First-principles data

amorphous AlF₃, reaction AlI2* + F* → Al vacancy + AlFI2(g) at a top Al atom (originally bonded to 5 F), surface unit cell of 1.39 nm² | r²SCAN+rVV10 (remark: not checked against measurements; one site of one small amorphous model) | desorption energy (E_des) of the etch product: 3.82 eV
L12 Pt₃Lu (#221), structure optimized with r2SCAN | LAK | mean Fermi velocity v_F: 5.43 ×10⁵ m/s
trimethylsilylated α-cristobalite SiO₂(101) (2.4 OSiMe3/nm², 2.4 OH/nm²), C atom (in C7H6O; bonded to 3 C) of reacted benzaldehyde (turned into C8H9O (with CH3 from the slab, on Si)), coverage = 0.61/nm2 | PBEsol ΔSCF on r²SCAN+rVV10 geometries (remark: not checked against measurements; one of several forms of this termination; other products may be lower) | core-level C 1s binding-energy shift (relative to C bonded to 3 C in gaseous benzaldehyde): -1.56 eV
AlN(0001) with 0.75 ML NH₂ and 0.25 ML NH₃ together capping every top Al atom, Al atom (bonded to 3 Cl, and to 3 N of the surface) of intact adsorbed AlCl3, coverage = 1.00/nm2 | PBEsol ΔSCF on r²SCAN+rVV10 geometries (remark: its lab check passed, but had no case like this; the slab has an unscreened polarization field; the slab's own field lowers the top's lines by roughly 0.55 eV against the substrate's) | ΔE_B(Al 2p3/2) relative to the substrate line: 0.11 eV
a rearranged form of amorphous Si3N4 with NH2 and NH, after adsorbing 0.9 HCl per nm², 1.16 nm² cell | r²SCAN+rVV10 (remark: a rebuilt layer, which a real surface needn't reach; from a provisional projection; one patch of a glass that a learned potential made) | arithmetic mean of the Cl-Si ICOHP over added Cl atoms bonded to 1 Si: -7.17 eV | average covalent bond order ICOBI between Cl and Si for newly added Cl bonded to 1 Si: 0.80
polar orthorhombic (Pca21) Hf0.5Zr0.5O2 with Sc on 6.25% of the cation sites and compensating vacancies on 1.56% of the O sites, (001) film at 0% biaxial strain, one quasi-random Hf15Zr15Sc2O63 cell, single domain, axis 1 the long one and 3 along the polarization as counted from fluorite | LDA (remark: not checked against measurements) | effective piezoelectric coefficient d33,f of a clamped film along the film normal: -3.66 pm/V
reaction Hf(N(CH3)2)(NH)* → Hf(N(CH3)2)N* + H* on Hf/N-terminated HfN(100) | harmonic transition-state theory on RPBE//rev-vdW-DF2 (remark: the program warned about an electronic state; the barrier may be too low, as DFT didn't follow the whole path) | base-10 logarithm of the forward reaction rate constant in s⁻¹ at 200 °C: 1.0 | base-10 logarithm of the forward reaction rate constant in s⁻¹ at 300 °C: 3.1 | base-10 logarithm of the forward reaction rate constant in s⁻¹ at 400 °C: 4.5 | log10(k_rev/s⁻¹) at 300 °C, per site at unit coverages: 6.2
amorphous InGaZnO₄, O atom (bonded to 1 In, 2 Ga and 1 Zn; 3.89 Å from the defect) at interstitial H (charge -1; as H on metal; nearest metals Ga at 1.8 Å, In at 2.0 Å, Ga at 2.9 Å, In at 2.9 Å and In at 3.0 Å) | LAK on r²SCAN geometries (remark: such values missed their lab check; a learned potential made the glass; usually not the lowest form at this charge) | NQCC C_Q for ¹⁷O: 3.23 MHz
zinc blende GaN with Sc on 33.3% of the cation sites, stress-free, one quasi-random Ga32Sc16N48 cell | r2SCAN (remark: not checked against measurements) | relative energy with respect to the wurtzite phase: 57.3 meV per formula unit
surface reaction SiH₃I* → SiH₂I* + H* on the Ni-terminated δ-Ni₂Si(100) surface (axes b < a < c) | rev-vdW-DF2 (remark: not checked against measurements; a pose with a barely broken bond is lower) | energy change of the surface reaction, each species adsorbed on its own: -0.29 eV
an extra Al atom in phosphosilicate glass with one P to eight Si, mean over cells' lowest sites | DD-PBE0 on r²SCAN geometries (remark: not checked against measurements; the glass is a bond-switching model; charge or spin leaves the guest in some cells) | donor level (+/0) above E_v: 5.93 eV
IrSi (Pnma), free-standing 1.11 nm thick (100) film, 12 atomic layers, both faces Si-terminated and cut 1.00 Å above the next Ir layer, 300 K, current along [001] | RPBE on rescaled r²SCAN geometries (remark: not checked against measurements) | ballistic-limit G/W (chemical potential shift Δμ = -0.2 eV): 7.00 G₀/nm | ballistic-limit G/W (chemical potential shift Δμ = -0.1 eV): 7.02 G₀/nm | ballistic-limit G/W (chemical potential shift Δμ = +0.1 eV): 8.57 G₀/nm | ballistic-limit G/W (chemical potential shift Δμ = +0.2 eV): 8.06 G₀/nm
amorphous In-Ga-Zn oxide (In:Ga:Zn = 2:1:1), O atom (bonded to 2 In and 2 Ga; 3.49 Å from the defect) at interstitial H (charge +1; as a hydroxyl; nearest metals In at 2.7 Å, In at 2.7 Å, In at 2.8 Å, In at 3.2 Å and Ga at 3.4 Å) | r2SCAN (remark: such values missed their lab check; a learned potential made the glass) | NQCC C_Q for ¹⁷O: 3.28 MHz | η (EFG): 0.52
amorphous In-Ga-Zn oxide (In:Ga:Zn = 1:1:4), O atom (bonded to 1 In and 3 Zn; 3.49 Å from the defect) at interstitial H (charge -1; as a hydroxyl; nearest metals In at 2.4 Å, Zn at 2.5 Å, In at 2.6 Å, Zn at 2.6 Å and Ga at 3.5 Å) | LAK on r²SCAN geometries (remark: such values missed their lab check; a learned potential made the glass; it may ionize in a larger cell; metals trap two of the electrons, and in HSE06 such forms are almost never as stable as charge +1) | NQCC C_Q for ¹⁷O: 2.93 MHz
intermediate in the aqueous cleavage of the Ti-N bond of Ti(OH)3-NHTi(OH)3 (a cluster model of the oxidised surface of a nitride of Ti) by HBr, 3 further explicit waters, etchant at 1 mol/L, its parts already together, a path on which the metal first binds the new group; at this point: with the bond whole and a new group other than water on the metal | B3LYP-D4/C-PCM | internuclear distance of the scissile Ti–N bond to the leaving group: 2.152 angstrom | d(Ti–Br) of the new bond: 2.579 angstrom | angle between the newly formed bond and the leaving-group bond: 146 °
isolated Rb⁰–W⁰ atom pair, lowest electronic state located, positive if the negative end points away from W | scalar-relativistic r²SCAN | μ(R = 0.35 Å): -2.25 D | μ(R = 0.4 Å): -0.51 D | μ(R = 0.45 Å): 1.17 D | μ(R = 0.5 Å): -2.48 D | μ(R = 0.6 Å): -2.68 D | μ(R = 0.7 Å): -2.22 D